| crystal | symmetry | functional | remark | net magnetic moment μ [μ_B/atom] |
|---|---|---|---|---|
| MgSn2O5 | Cmcm | DFT-r2SCAN | - | 0.00 |
| Zn4Pd3 | R-3 | DFT-r2SCAN | - | 0.00 |
| CaPt5Si2 | I4/mmm | DFT-r2SCAN | - | 0.00 |
| La5B4N9 | Pbcm | DFT-r2SCAN | - | 0.00 |
| pseudowollastonite-type BaGeO3 | C2/c | r2SCANh | - | 0.00 |
| α-Al4SiC4 | - | DFT-r2SCAN | - | 0.00 |
| InPt2Se3 | P-3m1 | vdW-DF3-opt2 | - | 0.00 |
| HT-TiPtGe | Pnma | DFT-r2SCAN | - | 0.00 |
| NaSbP2Se6 | P21 | r2SCAN+rVV10 | - | 0.00 |
| Hf2PbBaO6 | Imm2 | DFT-HSE06 | - | 0.00 |
| OsNd2LiO6 | P21/c | DFT-r2SCAN | 4f moments left out | 0.00 |
| YGa3 | P63/mmc | DFT-r2SCAN | - | 0.00 |
| GaMg2AgSe4 | I-42m | DFT-r2SCAN | - | 0.00 |
| CaB2O4 | P21/c | r2SCAN+U | - | 0.00 |
| Sr3ZnTa2O9 | P-3m1 | DFT-r2SCAN | - | 0.00 |
| MgCdSeS | Pca21 | DFT-r2SCAN | - | 0.00 |
| PdF2-type MgF2 | - | DFT-r2SCAN | - | 0.00 |
| ordered Mg0.4Cd0.6Se | Cmc21 | DFT-r2SCAN | - | 0.00 |
| Tc3Sc2Si4 | P21/c | DFT-r2SCAN | - | 0.00 |
| CuCo3Sc2 | R-3m | DFT-r2SCAN | - | 0.56 |
| Bi3SnPt2 | R-3 | r2SCAN+rVV10 | - | 0.00 |
| Ca3Ga3NbSi2O14 | P321 | DFT-HSE06 | - | 0.00 |
| Li2ZnSi | P63/mmc | DFT-r2SCAN | - | 0.00 |
| α-AlNaO2 | - | DFT-r2SCAN | - | 0.00 |
| VTiO4 | C2221 | r2SCAN+U | - | 0.17 |
| GaMn3Cr2 | P-3m1 | DFT-r2SCAN | - | 0.78 |
| TiMnCaSrO6 | Pma2 | r2SCAN+U | - | 0.00 |
| LuGe2 | Cmcm | DFT-r2SCAN | - | 0.00 |
| Ba8In2Ga | P-1 | DFT-r2SCAN | - | 0.09 |
| CrB-type YSi | - | r2SCAN+rVV10 | - | 0.00 |
| HgLa3O | Pm-3m | r2SCAN+rVV10 | - | 0.00 |
| Cu3K2Ge5O14 | P-1 | r2SCAN+U | - | 0.00 |